Compound & System & Method & Remark & Result \\
\hline
CH2(ads) on Mo5Si3(110) with Si termination & - & rev-vdW-DF2 & - & q_ads (Bader) -1.23 e; adsorbate-induced work function change, one adsorbate per 1.01 nm² -0.31 eV; harmonic ν_max of the adsorbate 3027 1/cm \\
Ir(C2H4)F5 adsorbed on the Al/Ir-terminated IrAl(110) surface & - & rev-vdW-DF2 & some starts fell apart, so it may be short-lived & q_ads (Bader) -1.77 e; adsorbate-induced work function change, one adsorbate per 1.02 nm² 0.37 eV; harmonic ν_max of the adsorbate 3141 1/cm \\
CH4/β-Ga2O3(010) (clean surface) & not dissociated, surface concentration 0.73E14 cm-2 & r2SCAN+rVV10 & the surface is metastable, as it has a lower form & adsorbate net charge from Bader analysis 0.04 e; E_vac(after adsorption) − E_vac(before adsorption) -0.33 eV \\
SiH3(NMe2)/W(110) adsorption system with no coadsorbates & not dissociated, surface concentration 0.88E14 cm-2 & r2SCAN+rVV10 & - & adsorbate net charge from Bader analysis -0.65 e; work function change upon adsorption -0.77 eV \\
SF6 adsorbed on TiN(111) with O occupying all sites of the next N layer & not dissociated, surface concentration 1.08E14 cm-2 & r2SCAN+rVV10 & an idealized termination; at best metastable, as a reacted form is lower in r2SCAN+rVV10 & adsorbate net charge from Bader analysis -0.01 e; work function change upon adsorption -0.04 eV \\
N,N'-diisopropylformamidine adsorbed on bare Cu(111) & not dissociated, surface concentration 0.67E14 cm-2 & r2SCAN+rVV10 & - & adsorbate net charge from Bader analysis 0.04 e; work function change upon adsorption -1.15 eV \\
CH3CH(CH3)NC(CH2)NCH(CH3)CH3 adsorbed on the Ni/Si-terminated NiSi(111) surface & - & rev-vdW-DF2 & - & q_ads (Bader) -1.34 e; adsorbate-induced work function change, one adsorbate per 1.54 nm² -0.93 eV; harmonic ν_max of the adsorbate 3156 1/cm \\
CNCO adsorbed on Ru(10-15) & - & rev-vdW-DF2 & - & q_ads (Bader) -0.99 e; adsorbate-induced work function change, one adsorbate per 1.35 nm² 0.44 eV; harmonic ν_max of the adsorbate 1761 1/cm \\